First-principles data

DFT-r2SCAN gives the monoclinic Cu1 Hf4 Si4(112) surface (space group #12) an E_surf of 1.87 J/m^2. DFT-r2SCAN predicts that orthorhombic Pd1 Sc3 Si3 (space group #62) has a ΔEf of -0.95 eV/atom. DFT-r2SCAN predicts that orthorhombic Ge2 Ni1 Zr1 (space group #55) has a ΔEf of -0.58 eV/atom. the study of doping limits (r²SCAN, against HSE06's band edges) gives tetragonal La2 O4 Zn1 (space group #138) a p-type pinning energy relative to the VBM of -0.21 eV and a CBM energy minus n-type Fermi-level pinning energy of 1.569 eV. DFT-r2SCAN gives tetragonal Ba3 Ga2 O6 (space group #139) a magnetic moment per atom of 0.00 μB/atom. DFT-r2SCAN gives the As interstitial (Asᵢ) in hexagonal Mo1 Ru3 (space group #187) a volume change on inserting one As atom of 23.4 Å^3 and a net cell magnetic moment change ΔM for one added As atom of 0.00 Bohr magnetons. r²SCAN+D4 predicts that rhombohedral Br1 Hf1 (space group #166) has a mass per unit volume of 8.73 g/cc, an E_hull (compound itself excluded from the hull) of -106 meV/atom and a DOS at EF of 0.12 per eV per atom. DFT-r2SCAN gives cubic Cr1 In1 Rh2 (space group #225) a compression modulus of 179 GPa.